Computed values

formula	system	functional	remark	result
oxidation of the Ge–H bond in the SiGe cluster model GeH$_2$(SiH$_3$)–H by H$_2$O$_2$ in aqueous solution	3 further explicit waters, etchant at 1 mol/L, one-step oxidation	ωB97M-V/C-PCM//B3LYP-D4	this method missed its lab check; the change with temperature is unreliable; B3LYP-D4 and ωB97M-V disagree, so the saddle may be misplaced; probably too high, as this functional overestimates saddles with a long O-O bond; ωB97M-V's barriers for Ge and SiGe are far above those from measured etch rates	log10(k$_{Eyring}$/s⁻¹) per bond at 80 °C with 1 mol/L etchant -14.3
the aqueous cleavage of the Ti-O bond of TiF3-OTi(OH)3 (a cluster model of TiO2) by HF2⁻	3 further explicit waters, etchant at 1 mol/L, a path on which the metal first binds the new group	PBE0-D3(BJ)/SMD//B3LYP-D4	this method missed its lab check; the change with temperature is unreliable; the metal has fewer neighbors than in many solids, so may react far more easily than its film; the metal may hold too few waters; ωB97M-V's barriers on metals are below measured ones; forms with a further bridge, which can be much lower, were left out	log10(k$_{Eyring}$/s⁻¹) per bond at 80 °C with 1 mol/L etchant 7.3
Ge(SiH$_3$)(OH)$_2$-SiH$_3$ + NH$_4$⁺/F⁻ (aqueous Ge–Si cleavage, SiGe cluster model)	3 further explicit waters, etchant at 1 mol/L, its parts already together, associative path	LC-ωPBE-D3(BJ)/SMD//B3LYP-D4	this method missed its lab check; the change with temperature is unreliable; ωB97M-V's barriers for Ge and SiGe are far above those from measured etch rates	base-10 logarithm of the per-bond Eyring rate in s⁻¹ at 80 °C and a pre-associated etchant concentration of 1 mol L⁻¹ -10.3
HF-mediated Si–N bond cleavage in the Si(NHSiH$_3$)(OH)$_2$-NHSiH$_3$ cluster model of SiN_x in water	3 further explicit waters, etchant at 1 mol/L, associative path	ωB97M-V/C-PCM//B3LYP-D4	this method missed its lab check; the change with temperature is unreliable; another path, with a much lower barrier, may be taken instead; ωB97M-V's Si-N barriers are far below those from measured etch rates	log10(k$_{Eyring}$/s⁻¹) per bond at 80 °C with 1 mol/L etchant 2.9
the aqueous oxidation of the Ge-Si bond of Ge(SiH3)(OH)2-SiH3 (a cluster model of SiGe) by Cl2	3 further explicit waters, etchant at 1 mol/L, one-step oxidation	PBE0-D3(BJ)/SMD//B3LYP-D4	this method missed its lab check; the change with temperature is unreliable; ωB97M-V's barriers for Ge and SiGe are far above those from measured etch rates	log10(k$_{Eyring}$/s⁻¹) per bond at 80 °C with 1 mol/L etchant 3.2
the aqueous cleavage of the Si-O bond of Si(CH3)3-OSi(OH)3 (a cluster model of a silylated oxide or low-k film) by F⁻	3 further explicit waters, etchant at 1 mol/L, associative path	LC-ωPBE-D3(BJ)/SMD//B3LYP-D4	this method missed its lab check; the change with temperature is unreliable	log10(k$_{Eyring}$/s⁻¹) per bond at 80 °C with 1 mol/L etchant -4.0
aqueous oxidation of the Si-Si bond of Si(SiH3)F2-SiH3 (a cluster model of silicon) by H2O2 with F⁻	3 further explicit waters, etchant at 1 mol/L, its parts already together, multistep oxidation	r²SCAN-D4/SMD//B3LYP-D4	this method missed its lab check; the change with temperature is unreliable	base-10 logarithm of the per-bond Eyring rate in s⁻¹ at 80 °C and a pre-associated etchant concentration of 1 mol L⁻¹ 8.7
aqueous-phase scission of the germanium–silicon bond in GeH(GeH$_3$)(SiH$_3$)-SiH$_3$ (a molecular model for SiGe) by the F⁻ ion	3 further explicit waters, etchant at 1 mol/L, direct path with no adduct	r²SCAN-D4/SMD//B3LYP-D4	this method missed its lab check; the change with temperature is unreliable; ωB97M-V's barriers for Ge and SiGe are far above those from measured etch rates	log10(k$_{Eyring}$/s⁻¹) per bond at 80 °C with 1 mol/L etchant -15.4
the aqueous oxidation of the Ge-Si bond of Ge(SiH3)(OH)2-SiH3 (a cluster model of SiGe) by H2O2	3 further explicit waters, etchant at 1 mol/L, multistep oxidation	r²SCAN-D4/SMD//B3LYP-D4	this method missed its lab check; the change with temperature is unreliable; ωB97M-V's barriers for Ge and SiGe are far above those from measured etch rates	log10(k$_{Eyring}$/s⁻¹) per bond at 80 °C with 1 mol/L etchant 1.1
Sn-O bond-breaking step in the wet etch of Sn(OH)$_3$-OSi(OH)$_3$ (cluster model of Sn silicate) by aqueous H$_2$O$_2$ (O-O bond retained)	3 further explicit waters, etchant at 1 mol/L, a path on which the metal first binds the new group	r²SCAN-D4/SMD//B3LYP-D4	this method missed its lab check; the change with temperature is unreliable; the metal has fewer neighbors than in many solids, so may react far more easily than its film; the metal may hold too few waters; ωB97M-V's barriers on metals are below measured ones; forms with a further bridge, which can be much lower, were left out	log10(k$_{Eyring}$/s⁻¹) per bond at 80 °C with 1 mol/L etchant 5.8
the aqueous cleavage of the Si-N bond of Si(NH2)2(OH)-NH2 (a cluster model of silicon nitride) by HF	3 further explicit waters, etchant at 1 mol/L, associative path	r²SCAN-D4/SMD//B3LYP-D4	this method missed its lab check; the change with temperature is unreliable; ωB97M-V's Si-N barriers are far below those from measured etch rates	log10(k$_{Eyring}$/s⁻¹) per bond at 80 °C with 1 mol/L etchant 9.3
aqueous cleavage of the Al-O bond of [Al(OH)3-OSi(OH)3]⁻ (a cluster model of a silicate of Al) by HF with H3O⁺	3 further explicit waters, etchant at 1 mol/L, its parts already together, a path on which the metal first binds the new group	r²SCAN-D4/SMD//B3LYP-D4	this method missed its lab check; the change with temperature is unreliable; the metal has fewer neighbors than in many solids, so may react far more easily than its film; the metal may hold too few waters; ωB97M-V's barriers on metals are below measured ones; forms with a further bridge, which can be much lower, were left out	base-10 logarithm of the per-bond Eyring rate in s⁻¹ at 80 °C and a pre-associated etchant concentration of 1 mol L⁻¹ 6.5
Si–O bond cleavage in Si(OSiH$_3$)$_2$(OCH$_3$)-OSiH$_3$ (a cluster model of SiO$_2$) by HF in aqueous solution	3 further explicit waters, etchant at 1 mol/L, associative path	ωB97M-V/C-PCM//B3LYP-D4	this method missed its lab check; the change with temperature is unreliable	log10(k$_{Eyring}$/s⁻¹) per bond at 80 °C with 1 mol/L etchant 0.5
oxidative attack of aqueous HO$_2$⁻ on the Si–H bond of SiH$_2$F-H	3 further explicit waters, etchant at 1 mol/L, multistep oxidation	DLPNO-CCSD(T)/CBS//B3LYP-D4 plus ωB97M-V/SMD solvation	this method missed its lab check; the change with temperature is unreliable	log10(k$_{Eyring}$/s⁻¹) per bond at 80 °C with 1 mol/L etchant 4.9
Si-O bond-breaking step in wet etching of low-k SiCOH (modeled by the Si(CH$_3$)$_3$-OSiH$_3$ cluster) by aqueous HF$_2$⁻	3 further explicit waters, etchant at 1 mol/L, associative path	DLPNO-CCSD(T)/CBS//B3LYP-D4 plus ωB97M-V/SMD solvation	this method missed its lab check; the change with temperature is unreliable	log10(k$_{Eyring}$/s⁻¹) per bond at 80 °C with 1 mol/L etchant -1.4
aqueous oxidation of the Si-Si bond of SiH-Si under the dimer of a nine-atom cage cut from Si(100) and capped with H (a cluster model of silicon) by H2O2	3 further explicit waters, etchant at 1 mol/L, multistep oxidation	r²SCAN-D4/SMD//B3LYP-D4	this method missed its lab check; the change with temperature is unreliable	log10(k$_{Eyring}$/s⁻¹) per bond at 80 °C with 1 mol/L etchant -0.3
the aqueous cleavage of the Ti-N bond of Ti(OH)3-NHTi(OH)3 (a cluster model of the oxidised surface of a nitride of Ti) by H3PO4	3 further explicit waters, etchant at 1 mol/L, a path on which the metal first binds the new group	r²SCAN-D4/SMD//B3LYP-D4	this method missed its lab check; the change with temperature is unreliable; the metal has fewer neighbors than in many solids, so may react far more easily than its film; the metal may hold too few waters; ωB97M-V's barriers on metals are below measured ones; forms with a further bridge, which can be much lower, were left out	log10(k$_{Eyring}$/s⁻¹) per bond at 80 °C with 1 mol/L etchant 7.4; log10(k$_{Eyring}$/s⁻¹) per bond at 160 °C with 1 mol/L etchant 8.4
hydrolytic cleavage of the gallium–antimony bond of the GaSb model compound Ga(OH)$_2$(H$_2$O)-SbH$_2$ by H$_3$O⁺ in aqueous acid	3 further explicit waters, etchant at 1 mol/L, hydrolysis	LC-ωPBE-D3(BJ)/SMD//B3LYP-D4	this method missed its lab check; the change with temperature is unreliable; the metal has fewer neighbors than in many solids, so may react far more easily than its film; the metal may hold too few waters; ωB97M-V's barriers on metals are below measured ones	log10(k$_{Eyring}$/s⁻¹) per bond at 80 °C with 1 mol/L etchant 1.1; log10(k$_{Eyring}$/s⁻¹) per bond at 160 °C with 1 mol/L etchant 1.3
aqueous cleavage of the Ge-H bond of GeH(GeH3)2-H (a cluster model of germanium) by acid hydrolysis with H3O⁺	3 further explicit waters, etchant at 1 mol/L, direct path with no adduct	r²SCAN-D4/SMD//B3LYP-D4	this method missed its lab check; the change with temperature is unreliable; ωB97M-V's barriers for Ge and SiGe are far above those from measured etch rates	log10(k$_{Eyring}$/s⁻¹) per bond at 80 °C with 1 mol/L etchant -7.8; log10(k$_{Eyring}$/s⁻¹) per bond at 160 °C with 1 mol/L etchant -5.5
aqueous cleavage of the Si-Si bond of Si(OH)-Si across the dimer of a nine-atom cage cut from Si(100) and capped with H (a cluster model of silicon) by HF	3 further explicit waters, etchant at 1 mol/L, associative path	PBE0-D3(BJ)/SMD//B3LYP-D4	this method missed its lab check; the change with temperature is unreliable	log10(k$_{Eyring}$/s⁻¹) per bond at 80 °C with 1 mol/L etchant 2.1
reaction of liquid water with Si(GeH$_3$)(OH)$_2$-H (a cluster model of SiGe) that breaks the Si-H bond	3 further explicit waters, in pure water, associative path	PBE0-D3(BJ)/SMD//B3LYP-D4	this method missed its lab check; the change with temperature is unreliable	lg(k/s⁻¹) per bond from Eyring theory in pure H2O at 80 °C -1.6; lg(k/s⁻¹) per bond from Eyring theory in pure H2O at 160 °C -0.5
Ti–O bond cleavage in Ti(OH)$_2$F-OTi(OH)$_3$ (a cluster model of TiO$_2$) by HF$_2$⁻ in aqueous solution	3 further explicit waters, etchant at 1 mol/L, a path on which the metal first binds the new group	PBE0-D3(BJ)/SMD//B3LYP-D4	this method missed its lab check; the change with temperature is unreliable; the metal has fewer neighbors than in many solids, so may react far more easily than its film; the metal may hold too few waters; ωB97M-V's barriers on metals are below measured ones; forms with a further bridge, which can be much lower, were left out	log10(k$_{Eyring}$/s⁻¹) per bond at 80 °C with 1 mol/L etchant 4.6
the aqueous cleavage of the B-O bond of [B(OH)3-OSiH3]⁻ (a cluster model of borosilicate glass) by OH⁻	3 further explicit waters, etchant at 1 mol/L, dissociative path	PBE0-D3(BJ)/SMD//B3LYP-D4	this method missed its lab check; the change with temperature is unreliable; continuum solvation is poor at so high a charge	log10(k$_{Eyring}$/s⁻¹) per bond at 80 °C with 1 mol/L etchant 3.1
the aqueous cleavage of the Si-H bond of Si(SiH3)3-H (a cluster model of silicon) by two HF	3 further explicit waters, etchant at 1 mol/L, its parts already together, direct path with no adduct	PBE0-D3(BJ)/SMD//B3LYP-D4	this method missed its lab check; the change with temperature is unreliable	base-10 logarithm of the per-bond Eyring rate in s⁻¹ at 80 °C and a pre-associated etchant concentration of 1 mol L⁻¹ -3.6
aqueous cleavage of the Si-Si bond of SiH-Si under the dimer of a nine-atom cage cut from Si(100) and capped with H (a cluster model of silicon) by water	3 further explicit waters, in pure water, direct path with no adduct	LC-ωPBE-D3(BJ)/SMD//B3LYP-D4	this method missed its lab check; the change with temperature is unreliable	lg(k/s⁻¹) per bond from Eyring theory in pure H2O at 80 °C -9.3; lg(k/s⁻¹) per bond from Eyring theory in pure H2O at 160 °C -6.8
the aqueous cleavage of the Si-H bond of Si(GeH3)2(OH)-H (a cluster model of SiGe) by F⁻	3 further explicit waters, etchant at 1 mol/L, associative path	PBE0-D3(BJ)/SMD//B3LYP-D4	this method missed its lab check; the change with temperature is unreliable; rough, as its top isn't a saddle	log10(k$_{Eyring}$/s⁻¹) per bond at 80 °C with 1 mol/L etchant -2.1
the aqueous cleavage of the Si-N bond of Si(NH2)F2-NHSiH3 (a cluster model of silicon nitride) by HF	3 further explicit waters, etchant at 1 mol/L, associative path	r²SCAN-D4/SMD//B3LYP-D4	this method missed its lab check; the change with temperature is unreliable; ωB97M-V's Si-N barriers are far below those from measured etch rates	log10(k$_{Eyring}$/s⁻¹) per bond at 80 °C with 1 mol/L etchant 6.7
the aqueous cleavage of the In-P bond of In(OH)2(H2O)-PH2 (a cluster model of InP) by acetic acid	3 further explicit waters, etchant at 1 mol/L, a path on which the metal first binds the new group	ωB97M-V/C-PCM//B3LYP-D4	this method missed its lab check; the change with temperature is unreliable; the metal has fewer neighbors than in many solids, so may react far more easily than its film; the metal may hold too few waters; ωB97M-V's barriers on metals are below measured ones	log10(k$_{Eyring}$/s⁻¹) per bond at 80 °C with 1 mol/L etchant -3.5
the aqueous cleavage of the Hf-N bond of Hf(NH2)3-NHHf(NH2)3 (a cluster model of a nitrogen-rich nitride of Hf) by HF2⁻	3 further explicit waters, etchant at 1 mol/L, a path on which the metal first binds the new group	ωB97M-V/C-PCM//B3LYP-D4	this method missed its lab check; the change with temperature is unreliable; the metal has fewer neighbors than in many solids, so may react far more easily than its film; the metal may hold too few waters; ωB97M-V's barriers on metals are below measured ones; forms with a further bridge, which can be much lower, were left out	log10(k$_{Eyring}$/s⁻¹) per bond at 80 °C with 1 mol/L etchant 2.8
the aqueous cleavage of the Si-N bond of Si(NHSiH3)2F-NHSiH3 (a cluster model of silicon nitride) by acid hydrolysis with H3O⁺	3 further explicit waters, etchant at 1 mol/L, associative path	DLPNO-CCSD(T)/CBS//B3LYP-D4 plus ωB97M-V/SMD solvation	this method missed its lab check; the change with temperature is unreliable; ωB97M-V's Si-N barriers are far below those from measured etch rates	log10(k$_{Eyring}$/s⁻¹) per bond at 80 °C with 1 mol/L etchant 3.9; log10(k$_{Eyring}$/s⁻¹) per bond at 160 °C with 1 mol/L etchant 3.3
Si-Ge bond breaking by HF(aq) plus H$_3$O⁺(aq) in SiGe modeled as a SiH$_2$(GeH$_3$)-GeH$_3$ cluster	3 further explicit waters, etchant at 1 mol/L, its parts already together, direct path with no adduct	ωB97M-V/C-PCM//B3LYP-D4	this method missed its lab check; the change with temperature is unreliable; ωB97M-V's barriers for Ge and SiGe are far above those from measured etch rates	base-10 logarithm of the per-bond Eyring rate in s⁻¹ at 80 °C and a pre-associated etchant concentration of 1 mol L⁻¹ -11.9
aqueous reaction in which H$_2$O$_2$ oxidizes the germanium cluster model Ge(GeH$_3$)$_2$(OH)-H at its Ge–H bond	3 further explicit waters, etchant at 1 mol/L, one-step oxidation	ωB97M-V/C-PCM//B3LYP-D4	this method missed its lab check; the change with temperature is unreliable; B3LYP-D4 and ωB97M-V disagree, so the saddle may be misplaced; probably too high, as this functional overestimates saddles with a long O-O bond; ωB97M-V's barriers for Ge and SiGe are far above those from measured etch rates	log10(k$_{Eyring}$/s⁻¹) per bond at 80 °C with 1 mol/L etchant -12.0